DFT results

Co (cobalt) (space group Fm3̄m), free-standing (111) slab, 0.8 nm thick,, 4 atomic layers by r2SCAN on rescaled PBEsol geometries (remark: this method missed its lab check on elements' work functions) => work function 5.10 eV
a-SiO₂ surface at a coverage of 4.1 OH/nm², band of the rock of CH3 bonded to N (mixed with the antisymmetric N-C stretch of CH3 bonded to N; the 4th highest in wavenumber of 4 such; one mode per cell) at the reacting site after the step O-H* + O-Hf(C5H5)(NMe2)2* → (O)2Hf(C5H5)(NMe2)* + HNMe2 (earlier: HfCp(NMe2)3 binds at O-H and loses NMe2 as HNMe2), 1.5 nm² cell by DFT-PBEsol (remark: such values missed their lab check in r2SCAN+rVV10; one small patch, and a learned potential made the glass; the product may have lower forms) => harmonic normal-mode frequency 1034 cm-1
gaseous MnH⁺, cation of: manganese monohydride by ωB97M-V//ωB97X-D3(BJ) => GS spin multiplicity 6
clean RuAl(110) surface after uptake of 1.0 Cl atoms/nm², 1.00 nm² cell by r2SCAN+rVV10 (remark: r2SCAN+rVV10's magnetism here may be an artefact) => initial mean Bader charge of surface Ru later bonded to 1 added Cl -1.83 e, final-state mean Bader charge of surface ruthenium bonded to 1 added Cl -1.56 e, mean interatomic distance, prior to modification, along the Ru–Al back bonds that stay intact, for surface Ru binding 1 added Cl 2.577 Å, mean d(Ru–Al) of intact back bonds, post-modification, surface Ru with 1 added Cl 2.607 Å
N on O's site in amorphous In-Zn oxide (In:Zn = 1:2), at an O site originally bonded to Zn at 1.92 Å, Zn at 1.99 Å, Zn at 2.08 Å, In at 2.10 Å by HSE06 (relaxed in HSE06) (remark: a learned potential made the glass; not checked against measurements, and a related check on crystals missed; one site in one model) => donor ionization energy (+1/0) -0.12 eV, (0/-1) thermodynamic transition level below the conduction band edge 0.94 eV, (+1/-1) thermodynamic transition level above the valence band edge 1.69 eV, (+1/0) thermodynamic transition level above the valence band edge 2.22 eV, acceptor ionization energy (0/-1) 1.16 eV
first transition state in the aqueous cleavage of the Si-Si bond of SiH2(OH)-Si(SiH3)(GeH3)2 (a cluster model of SiGe) by F⁻, 3 further explicit waters, etchant at 1 mol/L, associative path; at this point: Si-F forms by B3LYP-D4/C-PCM => d(Si–Si) for the bond to the leaving group 2.347 Å, imaginary-mode frequency ν_i (magnitude) 85 cm-1, incipient Si–F bond length 2.245 Å, bond angle between the attacking and departing groups 81 deg
isolated Sn⁰–Te⁰ atom pair, lowest electronic state found, relative to the separate atoms by scalar-relativistic LDA (remark: not checked against measurements) => interaction energy at a separation of 1.4 Å 50.67 eV, interaction energy at a separation of 1.5 Å 32.55 eV, interaction energy at a separation of 1.6 Å 20.24 eV, interaction energy at a separation of 1.8 Å 5.856 eV, interaction energy at a separation of 2 Å -0.980 eV, interaction energy at a separation of 2.2 Å -3.997 eV
CoSi2, open step along [11-2] on the (111) surface, fluorite structure, unreconstructed, terrace ending in a whole Si-Co-Si layer, one layer high, from the vicinal (375) surface with terraces 9.4 Å wide, second lowest-energy edge termination in PBEsol at midway chemical potentials, whose least coordinated atom is Si with 5 neighbours, stoichiometric, mean over the Co atoms with 7 neighbours within 2.76 Å by DFT-PBEsol => outward displacement from the bulk position normal to the vicinal surface 0.04 Å, mean signed deviation of bond lengths from their bulk values -0.3 %, occupied d-band center relative to the Fermi level -2.19 eV
α-Al2O3 (space group R-3c), N on O's site, charge -1, C2 symmetry by HSE06 at r2SCAN's lattice => interatomic distance d_N–Al from the defect N, averaged over 4 adjacent Al atoms 1.852 Å
antipolar orthorhombic (Pbca) HfO2 with N on 3.12% of the anion sites and compensating vacancies on 1.56% of the O sites, stress-free, Hf32O61N2 cell by DFT (r2SCAN) (remark: not checked against measurements) => relative energy (polar Pca2_1 phase = 0) -13.0 meV per formula unit
lone tantalum atom on a free-standing one-layer 1H-MoTe₂ membrane with one vacant Te column (two Te atoms missing) by rev-vdW-DF2 on r2SCAN+rVV10 geometries (remark: not checked against measurements; leaving the opening costs more) => activation energy for penetration of the sheet from the site where it lands 0.95 eV
Ir4/Cu(100), lowest form found, unreacted with the surface by r2SCAN+rVV10 (remark: this method missed its lab check; a larger cell may hold a lower, longer shape) => energy released per atom when isolated adatoms aggregate into the cluster (positive if exothermic) 1.04 eV, E_form per atom (vs. bulk metal) 1.51 eV, average binding energy per atom of the supported cluster, free-atom reference (positive = bound) 6.07 eV, binding energy relative to separate adsorbed clusters of 2 and 2 atoms (positive if bound) 1.96 eV
wurtzite GaN (space group P63mc), B on Ga's site next to F on N's site, charge 0, C3v symmetry, local vibrational mode: the highest of 5 by HSE06 at r2SCAN's lattice => mode frequency (harmonic) 967 cm-1
phosphosilicate glass (P/Si molar ratio 0.125, simulated as Si₃₂P₄O₇₄), reaction P=O + H2O → P(OH)-OH of one molecule with one P=O bond, at one 1.46 Å bond picked as typical, with the attacked P bonded to 4 O, and the double bond's O to 1 P by transition-state theory on r2SCAN+rVV10 (remark: not checked against measurements; the glass is a bond-switching model; no tunnelling or back reaction) => log10 of the attempt frequency in s⁻¹ at 25 °C, including the zero-point energy factor 13.7, base-10 logarithm of the unimolecular rate constant in s⁻¹ for reaction of the pre-reactive complex at 400 °C 0.5, log10 of the reaction rate per bond in s⁻¹ at 400 °C, in equilibrium with the gas at 1 bar -2.6, log10 of the attempt frequency in s⁻¹ at 400 °C, including the zero-point energy factor 12.7, base-10 logarithm of the unimolecular rate constant in s⁻¹ for reaction of the pre-reactive complex at 900 °C 5.4, log10 of the reaction rate per bond in s⁻¹ at 900 °C, in equilibrium with the gas at 1 bar 0.8
elementary step H₂* → 2H* on Rh(111) with a H precoverage of 13.9 × 10¹⁴ atoms/cm², 1.01 nm² cell by optB88-vdW//rev-vdW-DF2 (remark: not checked against measurements) => Δ_rE for separately adsorbed species -0.70 eV
bare Si(100), with buckled dimers (p(2×2)), band of the Mo-Cl stretch of Cl bonded to Mo (mixed with the motion of the slab's own bonds; one mode per cell) at the reacting site after the step MoO2Cl2 → MoO2Cl* + Cl*, 1.2 nm² cell by r2SCAN+rVV10 (remark: the product may have lower forms; less sure, as it couples to atoms that were held) => contribution of the assigned motion to the band 46 %
monoclinic HfO2 (space group P21/c), Al on Hf's site next to interstitial H, net spin 1 μB at charge -1 and 0 μB at charge -2, in a metastable form at charge -1 by HISS (remark: one charge is never the lowest (negative U); it has rearranged away from the named sites; one vibration describes it poorly; the host also self-traps holes; such values missed their lab check) => emission bandwidth at 0 K for hole capture by a center of charge -2 0.58 eV
Pd5/Mo(110), lowest heaped or upright form by r2SCAN+rVV10 => d_min(Pd-Pd) in the cluster 2.60 Å, d_min to surface Mo 2.49 Å, net Bader charge of the cluster -1.95 e, m_s of the cluster (Hirshfeld, net) 0.0 Bohr magnetons, adhesion energy relative to the free cluster frozen in its supported geometry (positive = bound) 13.72 eV
lanthanum-doped Hf₀.₅Zr₀.₅O₂ in the polar Pca2_1 phase, La on 6.25% of cation sites with compensating V_O on 1.56% of O sites, clamped to the polar phase's (001) plane at +3% biaxial strain, in its own lowest orientation, one quasi-random Hf15Zr15La2O63 cell by DFT (LDA) (remark: not checked against measurements) => minimum pseudocubic lattice parameter 4.924 Å, intermediate-length cell edge in the pseudocubic setting 5.173 Å, longest edge of the pseudocubic cell 5.382 Å
the gas-phase ion-pair formation e⁻ + CH2Br2 → CHBr2⁺ + H⁻ + e⁻ by PBE0-D3(BJ)//ωB97X-D3(BJ) (remark: not checked against measurements) => thermochemical threshold at 0 K 11.49 eV
Ru(0001) with a quarter monolayer of atomic oxygen adsorbed at hcp hollows in a (2×2) arrangement, C atom (bonded to 3 H and C; C-C 1.52 Å) of intact adsorbed SiMe3(NEt2), coverage 0.99 per nm² by r2SCAN+rVV10 => C-H bond distance 1.09 Å, z − z(top heavy atom of the adsorbate-free surface) 3.6 Å
gas-phase dissociative electron attachment e⁻ + SnH2(OMe) → SnH2 + OCH3⁻ by B2GP-PLYP-D3(BJ)//ωB97X-D3(BJ) (remark: not checked against measurements) => thermochemical threshold at 0 K 0.69 eV
wurtzite-type AlN, (0001) film at +2% biaxial strain, uniform polarization reversal through the layered hexagonal structure by r2SCAN+rVV10 => average volume per cation in the transition-state structure 18.62 Å³, transition-state c/a ratio 1.356, calculated bandgap (at the transition state) 4.21 eV
TiAl₃ (titanium trialuminide) (space group I4/mmm), H in an interstitial position, another low site, H next to 3 Al and 2 Ti, 1.72 Å from the nearest ideal Al site by DFT (r2SCAN) (remark: not checked against measurements) => energy relative to the most stable r2SCAN site (H with 1 Ti and 4 Al neighbors) excluding zero-point energy 0.21 eV